## α-cristobalite SiO2(101) with 4.9 single silanols per nm², band of the O-H stretch of weakly hydrogen-bonded OH bonded to Si (the 2nd highest in wavenumber of 3 such; one mode per cell) at the reacting site after the step Hf-O-H* + TiCl4 → Hf-O-TiCl3* + HCl (earlier: HfCl4 binds at O-H and loses Cl as HCl, then H2O replaces the grafted group's Cl with OH, releasing HCl (three times)), 1.6 nm² cell
r²SCAN+rVV10 results
remark: such values missed their lab check in r2SCAN+rVV10; the product may have lower forms
harmonic wavenumber: 3723 cm-1
harmonic wavenumber with D in place of H: 2711 cm-1